r²SCAN gives Mn2CoPdN in P4/mmm a density of 7.97 g/cm³, an energy above competing phases of 66 meV/atom, a cohesive energy of 4.40 eV/atom and a states at Fermi level of 0.26 per eV per atom. r²SCAN+rVV10 gives AgHgSCl in Pbam a density of 6.49 g/cm³, an energy above competing phases of -21 meV/atom and a cohesive energy of 2.56 eV/atom.